## KNbSe2 (space group P6_3/mmc)
MACE-MPA-0 (machine-learned potential) results
shear modulus (Hill average): 39.50 GPa
Young's modulus (Hill average): 99.63 GPa
elastic constant C11: 142.2 GPa
elastic constant C12: 62.46 GPa
elastic constant C13: 29.23 GPa
elastic constant C33: 112.1 GPa

## TaRuCo (space group P6_3/mmc)
PET-OMat-S (machine-learned potential) results
shear modulus (Hill average): 95.49 GPa
Young's modulus (Hill average): 253.2 GPa
elastic constant C11: 397.1 GPa
elastic constant C12: 193.8 GPa
elastic constant C13: 148.3 GPa
elastic constant C33: 407.3 GPa

## As2Te3 (space group C2/m)
DFT-LDA results
remark: doubtful: a label or description may not fit the structure that was computed
shear modulus (Hill average): 22.77 GPa
Young's modulus (Hill average): 58.39 GPa

## TaWCo6 (space group Pmm2)
PET-OMat-S (machine-learned potential) results
shear modulus (Hill average): 111.4 GPa
Young's modulus (Hill average): 289.0 GPa
Poisson's ratio (Hill average): 0.297
longitudinal speed of sound in a polycrystal: 5.543 km/s
transverse speed of sound in a polycrystal: 2.978 km/s
elastic Debye temperature: 434.0 K